Calculated properties

Q: What does GFN1-xTB (tight binding) give for GaIn2P3 (space group P3m1)?
A: The bulk modulus B_0 is 70 GPa.

Task: estimate the HSEsol result for ordered SnS0.5Se0.5 (space group Pmn2_1) (+2% biaxial strain parallel to (010), zero out-of-plane strain).
Answer: calculated band gap 1.28 eV

Q: What does PBEsol give for Pt2Ni2GeSi3 (space group Pm) (-2.4% biaxial strain in the (010) plane)?
A: The a is 5.270 Å, the b is 3.620 Å, the lattice constant c is 5.662 Å, the crystallographic density D_x is 10.22 g/cm3, the mean nearest-neighbor separation is 2.363 Å and the shortest Ni nearest-neighbour distance is 2.350 Å.

Q: What does PBEsol give for a two-dimensional crystal of CuO2Sn (uniaxial Δa/a_0 = -1%, with a the shortest lattice vector) (remark: doubtful)?
A: The in-plane strain perpendicular to the loading direction is 0.516 %.

Task: estimate the PBEsol+D3 result for ordered Mg0.5Cd0.5Ge0.5Si0.5O3 (space group R3) (+3% biaxial strain parallel to (0001), zero out-of-plane strain).
Answer: calculated band gap 2.53 eV

Q: What does LDA give for GaInO3 (space group R32)?
A: The calculated smallest direct gap is 2.006 eV.
When GaInO3 (β-Ga2O3 type, C2/m) is measured, the band gap is 3.3 eV (approximate).

Q: What does PBEsol give for a two-dimensional crystal of ordered W0.5Mo0.5Te2?
A: The ionization potential (IP) is 4.87 eV.

Q: What does PBEsol give for ilmenite-type zinc metagermanate (at p = 1.5 GPa)?
A: The a is 4.973 Å, the lattice constant c is 13.78 Å, the crystallographic density D_x is 6.280 g/cm3, the mean nearest-neighbor separation is 1.899 Å, the shortest Ge nearest-neighbour distance is 1.877 Å and the longest Ge–X distance (X = first-shell neighbor) is 1.939 Å.
When ZnGeO3 (ilmenite type, high-pressure phase, R-3) is measured, a = 4.957, c = 13.86 Å.